Q: What does PET-MAD-S 1.6 (machine-learned potential) give for WCd2MgN4 (I-42m, no. 121)?
A: The K0 is 120 GPa.